| crystal | space group | case | theory | DOS near E_F (about ±0.4 eV) [states/eV per atom] |
|---|---|---|---|---|
| hexagonal LaNi6Si4 | No. 187 | neutral hydrogen at an interstitial site (H_i), 33-site supercell | r²SCAN+rVV10 | 0.526 |